Q: What does r²SCAN give for a Pb3Ca gate on amorphous Al2O3 (remark: a learned potential made the glass; this method failed a lab check: effective work function on HfO₂)?
A: The effective gate work function φ_m,eff is 3.54 eV.

Task: estimate the r²SCAN result for a Hf3Ga gate on amorphous Al2O3 (remark: a learned potential made the glass; this method failed a lab check: effective work function on HfO₂).
Answer: effective gate work function φ_m,eff 3.73 eV

Task: estimate the r²SCAN result for a HfMg gate on amorphous Al2O3 (remark: a learned potential made the glass; this method failed a lab check: effective work function on HfO₂).
Answer: effective gate work function φ_m,eff 3.45 eV

Q: What does r²SCAN give for a LuSn gate on amorphous ZrO2 (remark: a learned potential made the glass; this method failed a lab check: effective work function on HfO₂)?
A: The effective gate work function φ_m,eff is 3.59 eV.

Task: estimate the r²SCAN result for a HfIn gate on amorphous Al2O3 (remark: a learned potential made the glass; this method failed a lab check: effective work function on HfO₂).
Answer: effective gate work function φ_m,eff 3.79 eV

Task: estimate the r²SCAN result for a Ru3W gate on amorphous SiO2 (remark: a learned potential made the glass).
Answer: effective gate work function φ_m,eff 4.22 eV, work function Φ of the detached electrode 4.36 eV and unrelaxed interfacial separation energy per unit area 1.06 J m⁻²

Task: estimate the r²SCAN result for SbSc on amorphous HfO2 (remark: a learned potential made the glass; this method failed a lab check: effective work function on HfO₂).
Answer: effective gate work function φ_m,eff 3.31 eV

Q: What does r²SCAN give for Nb3Pt on amorphous SiO2 (remark: a learned potential made the glass)?
A: The effective gate work function φ_m,eff is 4.12 eV, the work function Φ of the detached electrode is 3.97 eV and the unrelaxed interfacial separation energy per unit area is 1.79 J m⁻².